First-principles data

Task: estimate the GFN1-xTB (tight binding) result for GaB$_4$P$_5$ [Cm] (remark: doubtful).
Answer: CBM effective mass 0.50 mₑ

Task: estimate the DFT-PBEsol result for Ga$_3$P$_2$As [P3m1] ((0001) in-plane biaxial strain of -0.8%).
Answer: CBM effective mass 0.18 mₑ

Q: What does DFT (r2SCAN) give for Na$_4$MoWO$_8$ [F-43m] (uniaxially strained by +1.2% along [110]) (remark: doubtful)?
A: The CBM effective mass is 7.96 mₑ.

Q: What does r2SCAN+D4 give for Mg$_2$Cd$_2$ZnHgTe$_6$ [P1]?
A: The CBM effective mass is 0.12 mₑ.

Task: estimate the PW91 result for CdZn$_5$S$_3$Se$_3$ [Cm] (under biaxial strain of +3% in the (100) plane, other dimensions fixed).
Answer: CBM effective mass 0.13 mₑ

Q: What does PBE+D3(BJ) give for Ga$_5$Al$_3$Se$_6$S$_2$ [P3m1] ((0001) in-plane biaxial strain of +1%)?
A: The CBM effective mass is 0.19 mₑ.

Task: estimate the DFT (LDA) result for Li2CdSiSe4 [I-4] (+2.4% biaxial strain in the (001) plane, other dimensions held).
Answer: CBM effective mass 0.23 mₑ

Q: What does DFT (LDA) give for Ga$_2$AlPAs$_2$ [I-4m2]?
A: The CBM effective mass is 0.06 mₑ.

Q: What does DFT-PBEsol give for Si$_3$Ge$_3$N$_8$ [Pm] ((001) in-plane biaxial strain of -1.5%)?
A: The CBM effective mass is 0.39 mₑ.

Task: estimate the GFN1-xTB (tight binding) result for Mo$_4$SSe$_7$ [P3m1] (under biaxial strain of +1.6% in the (0001) plane, other dimensions fixed) (remark: doubtful: it relaxed to a cell whose proportions differ from the given one's by over 8%).
Answer: CBM effective mass 0.88 mₑ

Task: estimate the DFT (r2SCAN) result for WMoSe$_2$Te$_2$ [P3m1] ((0001) in-plane biaxial strain of +0.75%).
Answer: CBM effective mass 0.49 mₑ

Task: estimate the DFT-PBE result for alpha-GaPO$_4$ [P3$_1$21] (uniaxially strained by -1.5% along [11-20]).
Answer: CBM effective mass 0.52 mₑ

Task: estimate the GFN1-xTB (tight binding) result for GeSi$_3$ [Cm] (uniaxially strained by +1.5% along [100]).
Answer: CBM effective mass 0.36 mₑ

Q: What does GFN1-xTB (tight binding) give for WMoS$_4$ [Pm] ((001) in-plane biaxial strain of +0.75%) (remark: doubtful)?
A: The CBM effective mass is 0.73 mₑ.

Task: estimate the optB88-vdW result for Cu$_4$InGa$_3$O$_8$ [P-3m1] ((10-10) in-plane biaxial strain of +1%).
Answer: CBM effective mass 0.47 mₑ

Q: What does GLLB-SC give for AlBN2 [Pmm2] (at 4.5 GPa)?
A: The CBM effective mass is 0.47 mₑ.

Task: estimate the GLLB-SC result for SnSiO$_4$ [P2$_1$/c].
Answer: CBM effective mass 0.35 mₑ

Task: estimate the DFT-PBE result for GaIn$_3$O$_6$ [Cm] ((001) in-plane biaxial strain of +0.8%).
Answer: CBM effective mass 0.17 mₑ

Task: estimate the DFT (LDA) result for RbCdI$_3$ [P6$_3$mc].
Answer: CBM effective mass 0.50 mₑ

Task: estimate the DFT (LDA) result for K$_2$SnGeCl$_6$ [Pm] ((100) in-plane biaxial strain of -0.75%).
Answer: CBM effective mass 0.84 mₑ

Q: What does r2SCAN+rVV10 give for In2AlN3 [P-3m1] (at 8 GPa)?
A: The CBM effective mass is 0.18 mₑ.

Q: What does DFT-PBEsol give for Li$_6$PAs [P-6m2] (under biaxial strain of +4.5% in the (10-10) plane, other dimensions fixed)?
A: The CBM effective mass is 0.31 mₑ.

Task: estimate the DFT-PBE result for a sheet of WTe2.
Answer: CBM effective mass 0.31 mₑ

Task: estimate the r2SCAN+rVV10 result for MoCrO$_6$ [Pm].
Answer: CBM effective mass 5.09 mₑ

Q: What does PBE+D3 give for a sheet of TeI (under an in-plane biaxial strain of -1.5%)?
A: The CBM effective mass is 0.17 mₑ.

Task: estimate the r2SCAN+D3(BJ) result for InI [Cmcm] (uniaxially strained by +1.6% along [010]).
Answer: CBM effective mass 0.25 mₑ

Q: What does DFT-PBEsol give for BaPbZr$_2$O$_6$ [I-42m] (remark: doubtful)?
A: The CBM effective mass is 0.47 mₑ.

Q: What does PBE+U give for NiBi$_2$SiO$_6$ [R3]?
A: The CBM effective mass is 0.60 mₑ.

Task: estimate the DFT-PBE result for Ga$_2$Al$_3$P$_2$As$_3$ [Imm2] ((100) in-plane biaxial strain of -3%).
Answer: CBM effective mass 0.34 mₑ

Q: What does DFT-PBEsol give for a sheet of Bi2InSbTe6?
A: The CBM effective mass is 0.24 mₑ.

Q: What does DFT-PBE give for HfSnGeSi$_3$N$_8$ [Pm] (under 3 GPa pressure)?
A: The CBM effective mass is 0.40 mₑ.

Q: What does AM05 give for KCoO$_4$ [I4$_1$/a]?
A: The CBM effective mass is 2.37 mₑ.